Simulation summary

With hybrid DFT (HSE06), we obtain for the (010) orthorhombic MnPt<sub>6</sub>Zn<sub>5</sub> surface in Cmmm (6.0 Å film) (remark: not the ground state; doubtful: it includes the strain energy of another functional's geometry) a surface formation energy of 1.63 J/m^2.

With MVS, we obtain for a (001)-cut slab of Sc<sub>2</sub>GaSn<sub>3</sub> (about 8 Å thick (on the ordered crystal's own axes), with Zn for the outermost Sn) (remark: doubtful) a near-Fermi-level density of states (DOS, window half-width ≈ 0.2 eV) of 0.849 states/eV per atom.

Calculations on a neutral missing S atom (v<sub>S</sub>) (next to 1 Pb and 5 Sn) in tetragonal PbSn<sub>4</sub>S<sub>5</sub> in I4 (30-atom cell, from the pure elements) with DFT (r2SCAN) (remark: doubtful: the cells may differ in a second way, such as a distortion that only some of them made, so their differences needn't come from the stated change) yield an E<sub>form</sub> of 1.75 eV.

Calculations on Sb replacing vanadium (Sb<sub>V</sub>) in tetragonal VMoO<sub>5</sub> in P4/n (1 in 4) with hybrid DFT (HSE06) (remark: doubtful) yield a theoretical largest energy gap near the Fermi level of 1.112 eV. When undoped VMoO5 (P4/n) is measured, the optical gap is 0.9 eV (direct allowed plot, lower of two edges, photoacoustic spectroscopy).